DFT results

1T-platinum ditelluride, Sn substituting for Te, doped with 2.78% tin / LDA / density of states within about 0.4 eV of the Fermi level: 0.396 states/eV per atom
gupeiite (triiron silicide), Mo substituting for Fe (next to 4 Fe and 4 Si), doped with 16.7% molybdenum / LDA / density of states within about 0.4 eV of the Fermi level: 1.053 states/eV per atom / spin polarisation near the Fermi level: -1.43 % / net spin moment of the cell: 6.269 μB / largest spin moment on one atom: 2.043 μB
Pt3Au12Ag (space group P4/mmm) / HISS / density of states within about 0.4 eV of the Fermi level: 0.228 states/eV per atom
6H-BaFeO3 (space group P63/mmc), Ir substituting for Fe (site 1 of 2), 1 in 6 / mBEEF / density of states within about 0.4 eV of the Fermi level: 0.216 states/eV per atom / spin polarisation near the Fermi level: -20.55 % / net spin moment of the cell: 23 μB / largest spin moment on one atom: 4.002 μB